Computed values

formula	case	functional	ground-state Bader charge of S [e]
monoclinic hafnium(IV) oxide	S on the O site neighboring an O vacancy, charge -2, on the O site with 3 Hf at 2.04 to 2.14 Å, atom: S with 4 Hf at 2.39 to 2.50 Å and 6 O at 2.54 to 3.04 Å, part of the defect	DFT (r2SCAN)	-1.34